C14H15FN4O4 (space group No. 2) was studied in r2SCAN+SOC, where its valence spin splitting equals 0.00 meV, its valence spin splitting coefficient α equals 0.00 eV Å, its conduction spin splitting equals 0.00 meV and its conduction spin splitting coefficient α equals 0.00 eV Å.
TiNb2Pt (space group Ama2) was studied in r²SCAN, where its shear modulus equals 99.9 GPa, its Young's modulus equals 258 GPa, its Poisson ratio equals 0.29, its density equals 10.6 g/cm³, its hydrostatic bulk modulus equals 205 GPa and its universal anisotropy index equals 0.36.
EuGeTeO6 (space group P312) was studied in r²SCAN, where its theoretical band gap equals 0.00 eV.
CsCl-type MgPd (space group No. 221) was studied in r²SCAN (remark: elastically unstable), where its elastic constant (C11) equals 95.3 GPa, its elastic constant (C12) equals 108 GPa and its elastic constant (C44) equals 58.7 GPa.
Within r2SCAN+rVV10, Ba3In2SnBi6 (space group No. 164) is found to have a plasma frequency of 4.10 eV, a rms Fermi velocity of 7.98 ×10⁵ m/s, a resistivity times mean free path of 24.3 ×10⁻¹⁶ Ω m², a lowest plasma frequency of 2.25 eV, a highest plasma frequency of 4.77 eV and a resistivity times mean free path along best axis of 18.6 ×10⁻¹⁶ Ω m².
Within r2SCAN+SOC, Y2ScAlS6 (space group R3) is found to have a valence split off energy of 0.10 eV, a valence spin splitting of 0.00 meV and a conduction spin splitting of 0.00 meV.
Within r²SCAN, TaV2Co5 (space group No. 139) is found to have a mean spins with what they induce (V) of 0.59 μB.
Ba8BiP4 (space group No. 12) was studied in r2SCAN+rVV10, where its volume equals 48.1 Å³ per atom.
Within r2SCAN+rVV10 shifted to the HSE06 gap, Sc2TeS2 (space group No. 71) is found to have a refractive index at long wavelengths of 2.87, an electronic permittivity of 8.26, a refractive index at 589 nm of 3.66, a birefringence at long wavelengths of 0.398, a birefringence at 589 nm of 0.867 and an onset of direct absorption at 1 per μm of 2.12 eV.
Within r²SCAN, HfIr3B4 (space group No. 176) is found to have an interband ε2 (0.5 eV) of 19, an interband ε2 (0.75 eV) of 25, an interband ε2 (1 eV) of 18, an interband ε2 (1.25 eV) of 18, an interband ε2 (1.5 eV) of 16 and an interband ε2 (2 eV) of 19.
Ni6SnSb (space group No. 25) was studied in r²SCAN, where its unscreened plasma energy of free electrons equals 4.75 eV, its least unscreened plasma energy over polarisations equals 3.91 eV, its lowest plasmon equals 17.16 eV, its plasmonic quality −ε1/ε2 at 633 nm equals 0.39, its sunlight absorbed by an opaque piece equals 40 % and its daylight through a 10 nm film equals 34 %.
MnCuZn2 (space group No. 225) was studied in r²SCAN, where its shear modulus equals 37.3 GPa, its Young's modulus equals 101 GPa, its Poisson ratio equals 0.35, its density equals 7.81 g/cm³, its hydrostatic bulk modulus equals 114 GPa and its universal anisotropy index equals 15.
Within r2SCAN+rVV10, Ta2IrSe6 (space group No. 12) is found to have a states at the Fermi level per eV per atom of its element (Ir 5d) of 0.12, a states at the Fermi level per eV per atom of its element (Ta 5d) of 0.44 and a states at the Fermi level per eV per atom of its element (Se 4p) of 0.079.
Within r²SCAN, Ta2NiAu (space group No. 99) (remark: elastically unstable) is found to have a density of 16.1 g/cm³.
Within r²SCAN, Sc2Hf3Zn2 (space group R3m) is found to have a states at Fermi level with spin-orbit coupling of 0.48 per eV per atom and a cohesive energy with spin-orbit coupling of 4.29 eV/atom.
Ca2Rh5InAs2 (space group No. 127) was studied in r²SCAN, where its states at the Fermi level equals 0.29 per eV per atom.
Within r²SCAN, Ba2MnS3F2 (space group No. 62) is found to have an electrons per atom (filled shells, Ba 5p) of 6.0, a band centre from the valence band top (filled shells, Ba 5p) of -11.92 eV, an electrons per atom (filled shells, Mn 3d) of 5.4, a band centre from the valence band top (filled shells, Mn 3d) of -3.19 eV, an electrons per atom (filled shells, S 3p) of 4.9 and a band centre from the valence band top (filled shells, S 3p) of -2.32 eV.
Na3H2At (space group No. 139) was studied in HSE06, where its theoretical least direct gap equals 4.47 eV, its theoretical band gap with spin-orbit coupling equals 3.69 eV and its theoretical least direct gap with spin-orbit coupling equals 3.99 eV.
Zr3IrN (space group No. 63) was studied in r²SCAN, where its permittivity at 633 nm (ε1) equals -0.70 and its permittivity at 633 nm (ε2) equals 19.
Within r²SCAN, Mg8Zn2Ga (space group No. 12) is found to have a colour CIELAB (L*) of 92, a colour CIELAB (a*) of -1, a colour CIELAB (b*) of -1 and a colour CIELAB (C*) of 1.
Within r²SCAN, K2CeW3O12 (space group No. 166) is found to have a nearest neighbours (W–O) of 1.89 Å, a nearest neighbours (Ce–O) of 2.24 Å and a nearest neighbours (K–O) of 2.78 Å.
Within r²SCAN, TmNi2B2C (space group No. 139) is found to have a formation energy of -0.59 eV per atom.
Within r²SCAN, Ba3Sn8Bi (space group No. 156) is found to have a mean Bader charge (Ba) of 1.21 e, a mean Bader charge (Sn) of -0.39 e and a mean Bader charge (Bi) of -0.49 e.
Ag3HfTe4 (space group No. 215) was studied in r2SCAN+rVV10, where its field gradient Vzz (Ag) equals -2.93 ×10²¹ V/m², its field gradient's asymmetry (Ag) equals 0.00, its field gradient Vzz (Hf) equals 0.00 ×10²¹ V/m², its field gradient Vzz (Te) equals -19.5 ×10²¹ V/m² and its field gradient's asymmetry (Te) equals 0.00.
Within r²SCAN, Mg2Au3Bi (space group No. 123) is found to have a colour CIELAB (L*) of 86, a colour CIELAB (a*) of 4, a colour CIELAB (b*) of -3 and a colour CIELAB (C*) of 5.
CaY5Rh6 (space group Immm) was studied in r²SCAN, where its unscreened plasma energy of free electrons equals 4.94 eV, its least unscreened plasma energy over polarisations equals 4.76 eV, its lowest plasmon equals 10.50 eV, its plasmonic quality −ε1/ε2 at 633 nm equals 0.58, its sunlight absorbed by an opaque piece equals 39 % and its daylight through a 10 nm film equals 46 %.
Within r2SCAN+rVV10, ScGa2Cl5 (space group C2/c) is found to have an electron density of states mass of 3.0 m_e, an effective density of conduction states at 300 K of 1.3e+20 per cm³, a distance to the next conduction band of 0.08 eV, a hole mass of 2.2 m_e, a hole density of states mass of 4.8 m_e and an effective density of valence states at 300 K of 2.6e+20 per cm³.
Within r2SCAN+SOC, NaAgC5O5·2H2O (space group No. 57) is found to have a valence spin splitting of 0.00 meV, a valence spin splitting coefficient α of 0.00 eV Å, a conduction spin splitting of 0.00 meV and a conduction spin splitting coefficient α of 0.00 eV Å.
KScTe2O8 (space group No. 15) was studied in r²SCAN, where its electrons per atom (filled shells, K 3p) equals 6.0, its band centre from the valence band top (filled shells, K 3p) equals -10.44 eV, its electrons per atom (filled shells, Sc 3d) equals 1.1, its band centre from the valence band top (filled shells, Sc 3d) equals -2.61 eV, its electrons per atom (filled shells, Te 5s) equals 0.7 and its band centre from the valence band top (filled shells, Te 5s) equals -9.55 eV.
C9H8N2 (space group No. 7) was studied in r2SCAN+rVV10, where its energy above hull equals 171 meV/atom, its cohesive energy equals 5.16 eV/atom and its density equals 1.26 g/cm³.
PbGe4O9 (space group No. 5) was studied in HSE06, where its theoretical band gap equals 5.30 eV.
Rb4CdCl6 (space group No. 167) was studied in r2SCAN+rVV10 shifted to the HSE06 gap, where its onset of direct absorption at 1 per μm equals 5.71 eV, its theoretical onset above band gap equals 0.25 eV, its onset of direct absorption at 10 per μm equals 6.17 eV, its direct absorption at 589 nm equals 0.00 per μm and its efficiency of an ideal solar cell 0.5 μm thick by direct absorption equals 0.0 %.